Simulation summary

crystal	functional	remark	result
BN* → B* + N* on Ru(10-15)	harmonic transition-state theory on optB88-vdW//rev-vdW-DF2	the same calculation in rev-vdW-DF2 missed its lab check on barriers	log10 of the forward rate constant in s⁻¹ (200 °C) -2.9; log10 of the forward rate constant in s⁻¹ (300 °C) -0.2; log10 of the forward rate constant in s⁻¹ (400 °C) 1.8; log10 of the backward rate constant in s⁻¹ (300 °C, per site at unit coverages) 1.8
the reaction Al(CH3)3Br* + MoO2Br* → Al(CH3)2Br* + MoO2(CH3)Br* on Mo(110)	harmonic transition-state theory on RPBE//rev-vdW-DF2	an adsorbate has partly split; a pose with a barely broken bond is lower; the path may rise further; only an estimate, as no saddle converged; a reactant or product has no intact minimum; further bonds break past the saddle	log10 of the forward rate constant in s⁻¹ (200 °C, per site at unit coverages) 2.2; log10 of the forward rate constant in s⁻¹ (300 °C, per site at unit coverages) 3.9; log10 of the forward rate constant in s⁻¹ (400 °C, per site at unit coverages) 5.1
*CH<sub>2</sub>CHCH → *CHCHCH + *H over Rh(211)	harmonic transition-state theory on r2SCAN+rVV10//rev-vdW-DF2	the same calculation in rev-vdW-DF2 missed its lab check on barriers; the slab's lower magnetic state isn't used	log10 of the forward rate constant in s⁻¹ (200 °C) 10.2; log10 of the forward rate constant in s⁻¹ (300 °C) 10.7; log10 of the forward rate constant in s⁻¹ (400 °C) 11.0; log10 of the backward rate constant in s⁻¹ (300 °C, per site at unit coverages) 6.3